Within r2SCAN, In6As5N (space group P31m) is found to have a lattice constant a of 7.229 Å, a lattice constant c of 6.846 Å, a density of 5.775 g/cm³, a mean distance to the nearest neighbour of 2.442 Å, a shortest distance from As to its first shell of neighbours of 2.600 Å and a longest distance from As to its first shell of neighbours of 2.694 Å.
ZrTiHf2O8 (space group Immm) was studied in PBEsol, where its lowest optical phonon at the zone centre (negative if imaginary) equals 52.97 cm⁻¹.
Within HISS, Sc3In3AlGaN8 (space group P2/m) (remark: doubtful: it includes the strain energy of another functional's geometry) is found to have an energy of mixing from Sc3In3Ga2N8 and Sc3In3Al2N8 in the P2/m structure of -0.020 meV/atom.
Within r2SCAN, MgCdZnO3 (space group P3m1) ((0001) plane strained biaxially by -1.5%) is found to have a mean lattice thermal conductivity at 300 K of 17.08 W/(m K), a lattice thermal conductivity across the c axis at 300 K of 21.49 W/(m K), a lattice thermal conductivity along the c axis at 300 K of 8.265 W/(m K) and a mean lattice thermal conductivity at 300 K with a single isotope of each element of 18.20 W/(m K).
Within r2SCAN, chalcopyrite CGSe is found to have a lowest optical phonon at the zone centre (negative if imaginary) of 65.48 cm⁻¹, a mean lattice thermal conductivity at 300 K of 8.619 W/(m K), a lattice thermal conductivity across the c axis at 300 K of 8.252 W/(m K) and a mean lattice thermal conductivity at 300 K with a single isotope of each element of 8.694 W/(m K).
Hf3Si (space group I4/mmm) was studied in PBEsol, where its resistivity times mean free path, ρλ (in the basal plane) equals 12.02 10⁻¹⁶ Ω m² and its resistivity times mean free path, ρλ (along c) equals 17.06 10⁻¹⁶ Ω m².
Within r2SCAN, Cs4KCuO2Te (space group P4/mmm) (in the unit cell of Cs4KCuO2Se) is found to have a lowest optical phonon at the zone centre (negative if imaginary) of 20.40 cm⁻¹.
Within r2SCANh, MgCaO2 (space group R-3m) ((0001) plane strained biaxially by -2.4%) is found to have a calculated band gap of 5.81 eV.